Calculations on NbTi2CN2 [P3m1] with DFT-PBEsol yield a resistivity times mean free path, ρλ (in the basal plane) of 8.126 10⁻¹⁶ Ω m², a resistivity times mean free path, ρλ (along c) of 8.557 10⁻¹⁶ Ω m², a Poisson's ratio (Hill average) of 0.231, a longitudinal speed of sound in a polycrystal of 9.386 km/s, a transverse speed of sound in a polycrystal of 5.554 km/s and an elastic Debye temperature of 852.9 K.
Calculations on AlB2-type YB2 [P6/mmm] (-2.4% equibiaxial strain in (0001)) with DFT-r2SCAN yield a resistivity times mean free path, ρλ (in the basal plane) of 9.930 10⁻¹⁶ Ω m², a resistivity times mean free path, ρλ (along c) of 14.39 10⁻¹⁶ Ω m², an energy relative to the unstrained cell of 17.47 meV/atom and a mean in-plane stress, positive in tension of -9.899 GPa.
With PBE+rVV10L, we obtain for alpha-MoB2 [P6/mmm] a resistivity times mean free path, ρλ (in the basal plane) of 5.546 10⁻¹⁶ Ω m² and a resistivity times mean free path, ρλ (along c) of 4.672 10⁻¹⁶ Ω m².
Calculations on TaZrC2 [P-6m2] (constrained to the ZrWC2 lattice) with DFT-r2SCAN yield a resistivity times mean free path, ρλ (in the basal plane) of 11.18 10⁻¹⁶ Ω m² and a resistivity times mean free path, ρλ (along c) of 7.431 10⁻¹⁶ Ω m².
Calculations on L10 AlTi (P = 2 GPa) with DFT-PBEsol yield a resistivity times mean free path, ρλ (in the basal plane) of 7.933 10⁻¹⁶ Ω m² and a resistivity times mean free path, ρλ (along c) of 10.07 10⁻¹⁶ Ω m².
Calculations on D022 TiAl3 [I4/mmm] (at 9 GPa) with DFT-PBEsol yield a resistivity times mean free path, ρλ (in the basal plane) of 13.57 10⁻¹⁶ Ω m² and a resistivity times mean free path, ρλ (along c) of 14.32 10⁻¹⁶ Ω m².
With DFT-r2SCAN, we obtain for MoWC [I-4m2] a resistivity times mean free path, ρλ (in the basal plane) of 12.35 10⁻¹⁶ Ω m², a resistivity times mean free path, ρλ (along c) of 12.89 10⁻¹⁶ Ω m², a Poisson's ratio (Hill average) of 0.251, a longitudinal speed of sound in a polycrystal of 6.562 km/s, a transverse speed of sound in a polycrystal of 3.784 km/s and an elastic Debye temperature of 542.0 K.
With DFT-PBEsol, we obtain for MoW2 [P-3m1] (on the lattice of TiW2) a resistivity times mean free path, ρλ (in the basal plane) of 7.425 10⁻¹⁶ Ω m² and a resistivity times mean free path, ρλ (along c) of 7.285 10⁻¹⁶ Ω m².
With DFT-PBEsol, we obtain for Ga2Sr [P6/mmm] a resistivity times mean free path, ρλ (in the basal plane) of 16.34 10⁻¹⁶ Ω m² and a resistivity times mean free path, ρλ (along c) of 33.20 10⁻¹⁶ Ω m².
Calculations on CsS2 [I4/mmm] with revPBE yield a resistivity times mean free path, ρλ (in the basal plane) of 40.26 10⁻¹⁶ Ω m² and a resistivity times mean free path, ρλ (along c) of 11.59 10⁻¹⁶ Ω m².
With DFT-PBEsol, we obtain for Al2TaTi [P4/mmm] a resistivity times mean free path, ρλ (in the basal plane) of 9.803 10⁻¹⁶ Ω m², a resistivity times mean free path, ρλ (along c) of 10.33 10⁻¹⁶ Ω m², a Poisson's ratio (Hill average) of 0.287, a longitudinal speed of sound in a polycrystal of 5.687 km/s, a transverse speed of sound in a polycrystal of 3.107 km/s and an elastic Debye temperature of 408.8 K.
With DFT (LDA), we obtain for CsCl-type AlRh (-1% [111] uniaxial strain) a resistivity times mean free path, ρλ (in the basal plane) of 16.53 10⁻¹⁶ Ω m², a resistivity times mean free path, ρλ (along c) of 16.95 10⁻¹⁶ Ω m², an energy relative to the unstrained cell of 1.387 meV/atom and a uniaxial stress, positive in tension of -3.291 GPa.
With DFT-r2SCAN, we obtain for AlC2 [P6/mmm] (constrained to the AlB2 lattice) a resistivity times mean free path, ρλ (in the basal plane) of 3.239 10⁻¹⁶ Ω m² and a resistivity times mean free path, ρλ (along c) of 7.519 10⁻¹⁶ Ω m².
Calculations on hcp Y [P63/mmc] (at 3 GPa) with DFT-r2SCAN yield a resistivity times mean free path, ρλ (in the basal plane) of 15.45 10⁻¹⁶ Ω m² and a resistivity times mean free path, ρλ (along c) of 6.124 10⁻¹⁶ Ω m².
With DFT-PBEsol, we obtain for 3R-CaSi2 a resistivity times mean free path, ρλ (in the basal plane) of 39.14 10⁻¹⁶ Ω m² and a resistivity times mean free path, ρλ (along c) of 35.68 10⁻¹⁶ Ω m².
With DFT-PBEsol, we obtain for PtRhMo2 [P4mm] (constrained to the Ru2RhPt lattice) a resistivity times mean free path, ρλ (in the basal plane) of 6.771 10⁻¹⁶ Ω m² and a resistivity times mean free path, ρλ (along c) of 17.23 10⁻¹⁶ Ω m².
Calculations on beta-Sn [I4_1/amd] with DFT-PBEsol yield a resistivity times mean free path, ρλ (in the basal plane) of 7.773 10⁻¹⁶ Ω m² and a resistivity times mean free path, ρλ (along c) of 9.261 10⁻¹⁶ Ω m².
With DFT-r2SCAN, we obtain for MoSiC2 [P-4m2] a resistivity times mean free path, ρλ (in the basal plane) of 7.469 10⁻¹⁶ Ω m² and a resistivity times mean free path, ρλ (along c) of 9.201 10⁻¹⁶ Ω m².
With DFT-PBE, we obtain for MoNbTa [I4mm] a resistivity times mean free path, ρλ (in the basal plane) of 5.810 10⁻¹⁶ Ω m² and a resistivity times mean free path, ρλ (along c) of 9.972 10⁻¹⁶ Ω m².
With DFT-r2SCAN, we obtain for AlCuCoTi [P4mm] a resistivity times mean free path, ρλ (in the basal plane) of 10.31 10⁻¹⁶ Ω m² and a resistivity times mean free path, ρλ (along c) of 17.10 10⁻¹⁶ Ω m².
With DFT-r2SCAN, we obtain for Ga2AgTi [P3m1] (constrained to the TiAgAl2 lattice) a resistivity times mean free path, ρλ (in the basal plane) of 9.879 10⁻¹⁶ Ω m² and a resistivity times mean free path, ρλ (along c) of 18.14 10⁻¹⁶ Ω m².
With RPBE, we obtain for CuAl [P-6m2] a resistivity times mean free path, ρλ (in the basal plane) of 12.80 10⁻¹⁶ Ω m² and a resistivity times mean free path, ρλ (along c) of 12.15 10⁻¹⁶ Ω m².
Calculations on L12 ScAl3 [Pm-3m] (+2.4% biaxial strain in the (111) plane) with AM05 yield a resistivity times mean free path, ρλ (in the basal plane) of 12.94 10⁻¹⁶ Ω m², a resistivity times mean free path, ρλ (along c) of 13.14 10⁻¹⁶ Ω m², an energy relative to the unstrained cell of 12.00 meV/atom and a mean in-plane stress, positive in tension of 4.606 GPa.
Calculations on AlP2 [P6/mmm] with AM05 yield a resistivity times mean free path, ρλ (in the basal plane) of 4.558 10⁻¹⁶ Ω m² and a resistivity times mean free path, ρλ (along c) of 6.183 10⁻¹⁶ Ω m².